Calculated properties

Within RPBE at r²SCAN's lattice, Sc on Ga's site next to interstitial N in wurtzite GaN (P63mc) (charge +1, Cs symmetry, local vibrational mode: the 2nd highest of 2, in a phonon gap) (remark: its lab check passed, but had no case like this) is found to have a harmonic wavenumber of 382 cm-1.
Within PBEsol, the aluminum–arsenic complex (Al$_{\mathrm{Ge}}$–As$_{\mathrm{Ge}}$) in Ge (at the measured lattice, charge 0, C3v symmetry, local vibrational mode: the 2nd highest of 2, mainly a stretch of As-Al) is found to have a harmonic wavenumber (64-site cell, one k-point) of 342 cm-1.